WCrPt2 (space group Cmmm) was studied in PBEsol+DMFT (remark: not the ground state), where its largest lasting moment of a d shell in the paramagnet equals 2.776 μB and its largest instantaneous moment of a d shell equals 3.245 μB.

HfMoZr4N6 (space group Pm) (+2.4% uniaxial strain along [001], other dimensions held) was studied in PBEsol+DMFT, where its largest lasting moment of a d shell in the paramagnet equals 0.192 μB, its largest instantaneous moment of a d shell equals 1.637 μB and its mass enhancement of the quasiparticles equals 1.083.

SrMoPO2 (space group No. 123) (at 4 GPa) was studied in PBEsol+DMFT, where its largest lasting moment of a d shell in the paramagnet equals 0.189 μB, its largest instantaneous moment of a d shell equals 1.715 μB and its mass enhancement of the quasiparticles equals 1.144.

Within PBEsol+DMFT, MnCu4ZnGaSn (space group No. 123) is found to have a largest lasting moment of a d shell in the paramagnet of 3.322 μB and a largest instantaneous moment of a d shell of 3.481 μB.

Within PBEsol+DMFT, NiAs-type CrS (on the lattice of NbS) is found to have a largest lasting moment of a d shell in the paramagnet of 3.762 μB and a largest instantaneous moment of a d shell of 3.929 μB.

Within PBEsol+DMFT, CaPd4O8 (space group No. 166) (-3% biaxial strain in the (0001) plane) is found to have a largest lasting moment of a d shell in the paramagnet of 1.576 μB and a largest instantaneous moment of a d shell of 1.682 μB.

Within PBEsol+DMFT, FeTl2 (space group No. 141) is found to have a largest lasting moment of a d shell in the paramagnet of 2.246 μB and a largest instantaneous moment of a d shell of 2.519 μB.

MnFe3Ge4 (space group No. 146) (on the lattice of MnFe3Si4) was studied in PBEsol+DMFT, where its largest lasting moment of a d shell in the paramagnet equals 0.641 μB, its largest instantaneous moment of a d shell equals 1.925 μB and its mass enhancement of the quasiparticles equals 1.557.

TaWNb2Si4P4 (space group No. 107) was studied in PBEsol+DMFT, where its largest lasting moment of a d shell in the paramagnet equals 0.076 μB, its largest instantaneous moment of a d shell equals 1.696 μB and its mass enhancement of the quasiparticles equals 1.017.

Sn3Mn3Se2Te4 (space group P3m1) was studied in PBEsol+DMFT, where its largest lasting moment of a d shell in the paramagnet equals 4.741 μB and its largest instantaneous moment of a d shell equals 4.768 μB.

RuPt3 (space group No. 221) was studied in PBEsol+DMFT, where its largest lasting moment of a d shell in the paramagnet equals 0.396 μB, its largest instantaneous moment of a d shell equals 1.655 μB and its mass enhancement of the quasiparticles equals 1.148.

Mo4MnGaSe8 (space group No. 216) (-3% biaxial strain in the (111) plane) was studied in PBEsol+DMFT, where its largest lasting moment of a d shell in the paramagnet equals 3.193 μB and its largest instantaneous moment of a d shell equals 3.374 μB.

TiRhCoGe (space group R3m) (-1.6% biaxial strain in the (0001) plane) was studied in PBEsol+DMFT, where its largest lasting moment of a d shell in the paramagnet equals 0.898 μB, its largest instantaneous moment of a d shell equals 1.548 μB and its mass enhancement of the quasiparticles equals 2.422.

Within PBEsol+DMFT, ordered TiI2.5Br0.5 (space group No. 38) is found to have a largest lasting moment of a d shell in the paramagnet of 0.691 μB, a largest instantaneous moment of a d shell of 1.547 μB and a mass enhancement of the quasiparticles of 1.812.

Within PBEsol+DMFT, Fe6GaTl (space group No. 123) (-1.5% biaxial strain in the (001) plane) is found to have a largest lasting moment of a d shell in the paramagnet of 1.865 μB and a largest instantaneous moment of a d shell of 2.352 μB.

Within PBEsol+DMFT, AgP2VS6 (space group No. 13) is found to have a largest lasting moment of a d shell in the paramagnet of 1.978 μB, a largest instantaneous moment of a d shell of 2.458 μB and a mass enhancement of the quasiparticles of 2.469.

Within PBEsol+DMFT, CaCoNiGe2 (space group No. 119) (-1% biaxial strain in the (001) plane) is found to have a largest lasting moment of a d shell in the paramagnet of 0.332 μB, a largest instantaneous moment of a d shell of 1.416 μB and a mass enhancement of the quasiparticles of 1.415.

Hf2VS4Te2 (space group No. 8) was studied in PBEsol+DMFT, where its largest lasting moment of a d shell in the paramagnet equals 1.409 μB, its largest instantaneous moment of a d shell equals 2.141 μB and its mass enhancement of the quasiparticles equals 2.217.

C6H10Cl4N4Ni (space group No. 2) was studied in PBEsol+DMFT, where its largest lasting moment of a d shell in the paramagnet equals 1.827 μB and its largest instantaneous moment of a d shell equals 1.873 μB.

Within PBEsol+DMFT, VHg2 (space group No. 139) is found to have a largest lasting moment of a d shell in the paramagnet of 2.818 μB and a largest instantaneous moment of a d shell of 3.193 μB.

Sc5RhNi4 (space group P4/mmm) was studied in PBEsol+DMFT, where its largest lasting moment of a d shell in the paramagnet equals 0.072 μB, its largest instantaneous moment of a d shell equals 1.183 μB and its mass enhancement of the quasiparticles equals 1.141.

Within PBEsol+DMFT, Fe5Si (space group P-62m) (+1% biaxial strain in the (0001) plane, other dimensions held) is found to have a largest lasting moment of a d shell in the paramagnet of 0.825 μB, a largest instantaneous moment of a d shell of 1.942 μB and a mass enhancement of the quasiparticles of 2.105.

Within PBEsol+DMFT, PtNi (space group No. 59) (-1% uniaxial strain along [001]) is found to have a largest lasting moment of a d shell in the paramagnet of 0.341 μB, a largest instantaneous moment of a d shell of 1.060 μB and a mass enhancement of the quasiparticles of 1.695.

NbRuCoTi (space group F-43m) was studied in PBEsol+DMFT (remark: not the ground state), where its largest lasting moment of a d shell in the paramagnet equals 0.896 μB, its largest instantaneous moment of a d shell equals 1.746 μB and its mass enhancement of the quasiparticles equals 2.259.

Within PBEsol+DMFT, Ir7Ni (space group No. 225) (+1.5% uniaxial strain along [110]) is found to have a largest lasting moment of a d shell in the paramagnet of 0.323 μB, a largest instantaneous moment of a d shell of 1.038 μB and a mass enhancement of the quasiparticles of 1.194.

Within PBEsol+DMFT, Ru2PtAl3 (space group No. 65) is found to have a largest lasting moment of a d shell in the paramagnet of 0.062 μB, a largest instantaneous moment of a d shell of 1.355 μB and a mass enhancement of the quasiparticles of 1.086.

Within PBEsol+DMFT, Co4Cu5Ni (space group No. 10) (on the lattice of Co4Pt5Ni) is found to have a largest lasting moment of a d shell in the paramagnet of 1.552 μB, a largest instantaneous moment of a d shell of 1.832 μB and a mass enhancement of the quasiparticles of 5.815.

Within PBEsol+DMFT, MnPt7 (space group No. 166) is found to have a largest lasting moment of a d shell in the paramagnet of 4.160 μB and a largest instantaneous moment of a d shell of 4.240 μB.

MnCu4S5 (space group No. 82) was studied in PBEsol+DMFT, where its largest lasting moment of a d shell in the paramagnet equals 1.465 μB, its largest instantaneous moment of a d shell equals 2.413 μB and its mass enhancement of the quasiparticles equals 2.686.

CrTe5 (space group Cmmm) was studied in PBEsol+DMFT, where its largest lasting moment of a d shell in the paramagnet equals 3.906 μB and its largest instantaneous moment of a d shell equals 4.043 μB.

TiTaRe3 (space group No. 42) (at 10 GPa) was studied in PBEsol+DMFT, where its largest lasting moment of a d shell in the paramagnet equals 0.063 μB, its largest instantaneous moment of a d shell equals 1.594 μB and its mass enhancement of the quasiparticles equals 1.023.

Ru2CoPt4Cu (space group No. 123) was studied in PBEsol+DMFT, where its largest lasting moment of a d shell in the paramagnet equals 1.250 μB, its largest instantaneous moment of a d shell equals 1.800 μB and its mass enhancement of the quasiparticles equals 1.984.